Computed values

According to RPBE on r2SCAN geometries, Sc migration by the vacancy mechanism in CoSi2 (Fm-3m) (starting from Sc on Co's site and a vacancy of Co, whose lowest pair has Sc moved to Si's site, rich limits set by the pure elements or spontaneous vacancies, ignoring other compounds) (remark: the same calculation in r2SCAN missed its lab check; diffusion in real samples may be far faster) has an activation energy for diffusion including vacancy formation in the cobalt-rich limit of 2.66 eV and an activation energy for diffusion including vacancy formation in the silicon-rich limit of 1.42 eV. According to r2SCAN, an O vacancy with added H near the interface of amorphous HfO2 on amorphous SiO2 (5.5 Å into the amorphous HfO2 from interface 1) (remark: one site in one model; a lower structure may be missing; not checked against measurements) has a passivation energy with respect to molecular H2 for EF at midgap of amorphous HfO2 (exothermic < 0) of -0.71 eV. At the HSE06 level, Na on Mg's site next to Ti on Mg's site in MgO (Fm-3m) (charge 0, spin 1/2, about Cs symmetry, nucleus: O with 4 Mg at 2.02 to 2.15 Å, 1 Ti at 2.05 Å and 1 Na at 2.23 Å, 2.05 Å from the atom with the most spin) shows an a_iso(¹⁷O) of 1.41 MHz, an A_dip(¹⁷O) (A∥ = A_iso + 2A_dip) of -4.06 MHz, an electric quadrupole interaction constant eQV_zz/h of O-17 of -1.20 MHz, a ηQ of 0.77, a Voronoi atomic spin population ρ of 0.025 electrons and a p contribution to the site's PAW-sphere spin magnetisation of 0.008 electrons. According to r2SCAN+rVV10, the band of the O-H stretch of weakly hydrogen-bonded OH bonded to Si (the higher in wavenumber of 2 such; 2 modes per cell) at the reacting site before the step O-H* + Hf(NEtMe)4 → O-Hf(NEtMe)3* + HNEtMe on SiO2(101) (α-cristobalite, 4.9 single silanols/nm²) (1.6 nm² supercell) (remark: such values missed their lab check in r2SCAN+rVV10) has an intensity-weighted mean harmonic frequency of 3773 1/cm and a harmonic frequency with H replaced by D of 2747 1/cm.